{"formula": "neutral He atom interacting with a neutral Nb atom in vacuum", "case": "lowest-energy electronic solution found, head-on encounter, energy as ECM", "xc": "scalar-relativistic CCSD(T)", "remark": "not checked against measurements", "apsis of the collision at 1000 eV [Å]": 0.2592, "apsis of the collision at 3000 eV [Å]": 0.1461}
{"formula": "neutral Ge atom interacting with a neutral Tc atom in vacuum", "case": "lowest-energy electronic solution found, head-on encounter, energy as ECM", "xc": "scalar-relativistic CCSD(T)", "remark": "not checked against measurements", "apsis of the collision at 1000 eV [Å]": 0.618}
{"formula": "an isolated pair of neutral Mg and I atoms", "case": "lowest electronic state found, head-on collision, by centre-of-mass energy", "xc": "scalar-relativistic PBE0", "remark": "not checked against measurements", "apsis of the collision at 1000 eV [Å]": 0.535, "apsis of the collision at 3000 eV [Å]": 0.3588}
{"formula": "neutral H atom interacting with a neutral I atom in vacuum", "case": "lowest-energy electronic solution found, head-on encounter, energy as ECM", "xc": "scalar-relativistic PBE0", "remark": "not checked against measurements", "apsis of the collision at 1000 eV [Å]": 0.2083, "apsis of the collision at 3000 eV [Å]": 0.1112}
{"formula": "an isolated pair of neutral Re and Hg atoms", "case": "lowest electronic state found, head-on collision, by centre-of-mass energy", "xc": "scalar-relativistic LDA", "remark": "not checked against measurements; lacks spin-orbit coupling, which matters here", "apsis of the collision at 1 eV [Å]": 2.236, "apsis of the collision at 3 eV [Å]": 2.067, "apsis of the collision at 10 eV [Å]": 1.814, "apsis of the collision at 30 eV [Å]": 1.556, "apsis of the collision at 100 eV [Å]": 1.265}
{"formula": "neutral Pd atom interacting with a neutral Xe atom in vacuum", "case": "lowest-energy electronic solution found, head-on encounter, energy as ECM", "xc": "scalar-relativistic CCSD(T)", "remark": "not checked against measurements", "apsis of the collision at 1 eV [Å]": 2.098, "apsis of the collision at 3 eV [Å]": 1.955, "apsis of the collision at 10 eV [Å]": 1.736, "apsis of the collision at 30 eV [Å]": 1.500, "apsis of the collision at 100 eV [Å]": 1.229, "apsis of the collision at 3000 eV [Å]": 0.524}
{"formula": "neutral Sc atom interacting with a neutral Tl atom in vacuum", "case": "lowest-energy electronic solution found, head-on encounter, energy as ECM", "xc": "scalar-relativistic MP2", "remark": "not checked against measurements; lacks spin-orbit coupling, which matters here; less sure, as one determinant describes the pair poorly", "apsis of the collision at 3 eV [Å]": 2.052}
{"formula": "neutral Se atom interacting with a neutral Pd atom in vacuum", "case": "lowest-energy electronic solution found, head-on encounter, energy as ECM", "xc": "scalar-relativistic Hartree-Fock", "remark": "not checked against measurements", "apsis of the collision at 1000 eV [Å]": 0.641, "apsis of the collision at 3000 eV [Å]": 0.4615}
{"formula": "neutral Ca atom interacting with a neutral Lu atom in vacuum", "case": "lowest-energy electronic solution found, head-on encounter, energy as ECM", "xc": "scalar-relativistic PBE0", "remark": "not checked against measurements", "apsis of the collision at 1 eV [Å]": 2.392, "apsis of the collision at 3 eV [Å]": 2.074, "apsis of the collision at 10 eV [Å]": 1.700, "apsis of the collision at 30 eV [Å]": 1.390, "apsis of the collision at 100 eV [Å]": 1.079, "apsis of the collision at 300 eV [Å]": 0.834}
{"formula": "neutral Cs atom interacting with a neutral Bi atom in vacuum", "case": "lowest-energy electronic solution found, head-on encounter, energy as ECM", "xc": "scalar-relativistic CCSD(T)", "remark": "not checked against measurements; lacks spin-orbit coupling, which matters here", "apsis of the collision at 1 eV [Å]": 2.629, "apsis of the collision at 3 eV [Å]": 2.352, "apsis of the collision at 10 eV [Å]": 2.026, "apsis of the collision at 30 eV [Å]": 1.712, "apsis of the collision at 100 eV [Å]": 1.364}
{"formula": "an isolated pair of neutral Si and Ti atoms", "case": "lowest electronic state found, head-on collision, by centre-of-mass energy", "xc": "scalar-relativistic r2SCAN", "remark": "not checked against measurements; r2SCAN's free Ti atom has a configuration that isn't the lowest in CCSD(T)", "apsis of the collision at 1 eV [Å]": 1.703, "apsis of the collision at 3 eV [Å]": 1.604, "apsis of the collision at 10 eV [Å]": 1.410, "apsis of the collision at 30 eV [Å]": 1.177, "apsis of the collision at 100 eV [Å]": 0.925}
{"formula": "neutral Ru atom interacting with a neutral Ba atom in vacuum", "case": "lowest-energy electronic solution found, head-on encounter, energy as ECM", "xc": "scalar-relativistic PBE0", "remark": "not checked against measurements", "apsis of the collision at 1 eV [Å]": 1.834, "apsis of the collision at 3 eV [Å]": 1.761, "apsis of the collision at 10 eV [Å]": 1.625, "apsis of the collision at 30 eV [Å]": 1.443, "apsis of the collision at 100 eV [Å]": 1.204, "apsis of the collision at 300 eV [Å]": 0.973}
{"formula": "neutral Mn atom interacting with a neutral W atom in vacuum", "case": "lowest-energy electronic solution found, head-on encounter, energy as ECM", "xc": "scalar-relativistic LDA", "remark": "not checked against measurements; lacks spin-orbit coupling, which matters here", "apsis of the collision at 1 eV [Å]": 1.496, "apsis of the collision at 3 eV [Å]": 1.455, "apsis of the collision at 10 eV [Å]": 1.362, "apsis of the collision at 30 eV [Å]": 1.225, "apsis of the collision at 100 eV [Å]": 1.028}
{"formula": "neutral Be atom interacting with a neutral Nb atom in vacuum", "case": "lowest-energy electronic solution found, head-on encounter, energy as ECM", "xc": "scalar-relativistic LDA", "remark": "not checked against measurements", "apsis of the collision at 1 eV [Å]": 1.626, "apsis of the collision at 3 eV [Å]": 1.472, "apsis of the collision at 10 eV [Å]": 1.227, "apsis of the collision at 30 eV [Å]": 1.004, "apsis of the collision at 100 eV [Å]": 0.760, "apsis of the collision at 300 eV [Å]": 0.542}
{"formula": "neutral He atom interacting with a neutral Pb atom in vacuum", "case": "lowest-energy electronic solution found, head-on encounter, energy as ECM", "xc": "scalar-relativistic r2SCAN", "remark": "not checked against measurements; lacks spin-orbit coupling, which matters here", "apsis of the collision at 1 eV [Å]": 1.817, "apsis of the collision at 3 eV [Å]": 1.545, "apsis of the collision at 10 eV [Å]": 1.247, "apsis of the collision at 30 eV [Å]": 0.984, "apsis of the collision at 100 eV [Å]": 0.709}
{"formula": "neutral P atom interacting with a neutral Mo atom in vacuum", "case": "lowest-energy electronic solution found, head-on encounter, energy as ECM", "xc": "scalar-relativistic LDA", "remark": "not checked against measurements", "apsis of the collision at 1000 eV [Å]": 0.528, "apsis of the collision at 3000 eV [Å]": 0.3575}
{"formula": "an isolated pair of neutral Pd and Re atoms", "case": "lowest electronic state found, head-on collision, by centre-of-mass energy", "xc": "scalar-relativistic Hartree-Fock", "remark": "not checked against measurements", "apsis of the collision at 300 eV [Å]": 0.960, "apsis of the collision at 1000 eV [Å]": 0.730, "apsis of the collision at 3000 eV [Å]": 0.537}
{"formula": "neutral Cl atom interacting with a neutral Re atom in vacuum", "case": "lowest-energy electronic solution found, head-on encounter, energy as ECM", "xc": "scalar-relativistic PBE0", "remark": "not checked against measurements", "apsis of the collision at 300 eV [Å]": 0.828, "apsis of the collision at 1000 eV [Å]": 0.592, "apsis of the collision at 3000 eV [Å]": 0.419}
{"formula": "neutral Ni atom interacting with a neutral Nb atom in vacuum", "case": "lowest-energy electronic solution found, head-on encounter, energy as ECM", "xc": "scalar-relativistic LDA", "remark": "not checked against measurements", "apsis of the collision at 1 eV [Å]": 1.555, "apsis of the collision at 3 eV [Å]": 1.502, "apsis of the collision at 10 eV [Å]": 1.384, "apsis of the collision at 30 eV [Å]": 1.221, "apsis of the collision at 100 eV [Å]": 1.003, "apsis of the collision at 300 eV [Å]": 0.799}
{"formula": "an isolated pair of neutral Ni and Cu atoms", "case": "lowest electronic state found, head-on collision, by centre-of-mass energy", "xc": "scalar-relativistic CCSD(T)", "remark": "not checked against measurements", "apsis of the collision at 1 eV [Å]": 1.701, "apsis of the collision at 3 eV [Å]": 1.596, "apsis of the collision at 10 eV [Å]": 1.410, "apsis of the collision at 100 eV [Å]": 0.964}
{"formula": "an isolated pair of neutral V and Pd atoms", "case": "lowest electronic state found, head-on collision, by centre-of-mass energy", "xc": "scalar-relativistic CCSD(T)", "remark": "not checked against measurements; less sure, as one determinant describes the pair poorly", "apsis of the collision at 1 eV [Å]": 1.716, "apsis of the collision at 3 eV [Å]": 1.619}
{"formula": "an isolated pair of neutral Cr and Zr atoms", "case": "lowest electronic state found, head-on collision, by centre-of-mass energy", "xc": "scalar-relativistic PBE0", "remark": "not checked against measurements", "apsis of the collision at 1000 eV [Å]": 0.581, "apsis of the collision at 3000 eV [Å]": 0.4015}
{"formula": "an isolated pair of neutral Mo and I atoms", "case": "lowest electronic state found, head-on collision, by centre-of-mass energy", "xc": "scalar-relativistic MP2", "remark": "not checked against measurements", "apsis of the collision at 1000 eV [Å]": 0.710, "apsis of the collision at 3000 eV [Å]": 0.510}
{"formula": "neutral Rh atom interacting with a neutral La atom in vacuum", "case": "lowest-energy electronic solution found, head-on encounter, energy as ECM", "xc": "scalar-relativistic MP2", "remark": "not checked against measurements; less sure, as one determinant describes the pair poorly; far from CCSD(T), as second order isn't enough", "apsis of the collision at 1 eV [Å]": 1.670, "apsis of the collision at 3 eV [Å]": 1.636, "apsis of the collision at 10 eV [Å]": 1.546}
{"formula": "free pair of neutral arsenic atoms", "case": "lowest-energy electronic solution found, head-on encounter, energy as ECM", "xc": "scalar-relativistic MP2", "remark": "not checked against measurements", "apsis of the collision at 1 eV [Å]": 1.665, "apsis of the collision at 3 eV [Å]": 1.609, "apsis of the collision at 10 eV [Å]": 1.478, "apsis of the collision at 30 eV [Å]": 1.288, "apsis of the collision at 100 eV [Å]": 1.030, "apsis of the collision at 300 eV [Å]": 0.808}
{"formula": "neutral He atom interacting with a neutral Pd atom in vacuum", "case": "lowest-energy electronic solution found, head-on encounter, energy as ECM", "xc": "scalar-relativistic CCSD(T)", "remark": "not checked against measurements", "apsis of the collision at 1000 eV [Å]": 0.2724, "apsis of the collision at 3000 eV [Å]": 0.1534}
{"formula": "neutral Cd atom interacting with a neutral Ba atom in vacuum", "case": "lowest-energy electronic solution found, head-on encounter, energy as ECM", "xc": "scalar-relativistic LDA", "remark": "not checked against measurements", "apsis of the collision at 1000 eV [Å]": 0.732, "apsis of the collision at 3000 eV [Å]": 0.529}
{"formula": "an isolated pair of neutral Ni and Mo atoms", "case": "lowest electronic state found, head-on collision, by centre-of-mass energy", "xc": "scalar-relativistic MP2", "remark": "not checked against measurements; less sure, as one determinant describes the pair poorly", "apsis of the collision at 100 eV [Å]": 1.012, "apsis of the collision at 300 eV [Å]": 0.803}
{"formula": "an isolated pair of neutral B and Ne atoms", "case": "lowest electronic state found, head-on collision, by centre-of-mass energy", "xc": "scalar-relativistic PBE0", "remark": "not checked against measurements", "apsis of the collision at 1 eV [Å]": 1.715, "apsis of the collision at 3 eV [Å]": 1.328, "apsis of the collision at 10 eV [Å]": 1.003, "apsis of the collision at 30 eV [Å]": 0.786, "apsis of the collision at 100 eV [Å]": 0.577, "apsis of the collision at 300 eV [Å]": 0.4003}
{"formula": "neutral Te atom interacting with a neutral Ir atom in vacuum", "case": "lowest-energy electronic solution found, head-on encounter, energy as ECM", "xc": "scalar-relativistic PBE0", "remark": "not checked against measurements", "apsis of the collision at 300 eV [Å]": 1.013, "apsis of the collision at 1000 eV [Å]": 0.760, "apsis of the collision at 3000 eV [Å]": 0.560}
{"formula": "neutral Ca atom interacting with a neutral Sc atom in vacuum", "case": "lowest-energy electronic solution found, head-on encounter, energy as ECM", "xc": "scalar-relativistic MP2", "remark": "not checked against measurements; less sure, as one determinant describes the pair poorly", "apsis of the collision at 3 eV [Å]": 2.170}
{"formula": "free pair of neutral gold atoms", "case": "lowest-energy electronic solution found, head-on encounter, energy as ECM", "xc": "scalar-relativistic LDA", "remark": "not checked against measurements", "apsis of the collision at 1000 eV [Å]": 0.791, "apsis of the collision at 3000 eV [Å]": 0.596}